Simulation summary

- otherwise H-passivated Ge(110) surface, reaction C2H4(g) → C2H4* (addition to dangling bonds; one C atom bonds to each site) at two top atoms that face each other across a trough (bare Ge and bare Ge), surface cell area 1.36 nm²: rev-vdW-DF2//r²SCAN+rVV10 (remark: not checked against measurements) adsorption energy before reaction (negative if bound) -0.59 eV, reaction energy (from the separated reactants to the product) -1.94 eV
- α-cristobalite SiO2(101) surface with 4.9 NH2/nm², reaction N-H* + SiH(NMe2)3 → N-SiH(NMe2)2* + HNMe2 (first ligand exchange), 1.63 nm² surface cell: HSE06-D3(BJ)//r²SCAN+rVV10 (remark: not checked against measurements; the surface is metastable, as it has a lower form) adsorption energy before reaction (negative if bound) -0.89 eV, reaction energy (from the separated reactants to the separated products) -0.46 eV, reaction energy (from the separated reactants to the separated products, at the best site found) -0.60 eV, reaction energy (from the separated reactants to the adsorbed products, before desorption) -0.93 eV, desorption energy of the gaseous product 0.48 eV
- diamond(100)-(2×1) surface whose dimer atoms each carry one H, etch step (*C)2(*CH)CH + I(g) → (*C)2(*CH)C• + HI(g) (I• taking H), surface unit cell of 1.01 nm²: HSE06-D3(BJ)//r²SCAN+rVV10 with a ωB97M-V cluster correction (remark: not checked against measurements; the gas has taken charge in one state, which semilocal DFT tends to put too low; without the halogen atom's spin-orbit coupling) adsorption energy before reaction (negative if bound) -0.38 eV
- α-Al2O3(0001) hydroxylated to 15.3 bridging OH/nm², reaction O-H* + SiHMe(OEt)2 → O-SiHMe(OEt)* + EtOH (first ligand exchange), 1.37 nm² surface cell: HSE06-D3(BJ)//r²SCAN+rVV10 (remark: not checked against measurements) adsorption energy before reaction (negative if bound) -1.01 eV, reaction energy (from the separated reactants to the separated products) -0.37 eV, reaction energy (from the separated reactants to the separated products, at the best site found) -0.60 eV, reaction energy (from the separated reactants to the adsorbed products, before desorption) -1.16 eV, desorption energy of the gaseous product 0.79 eV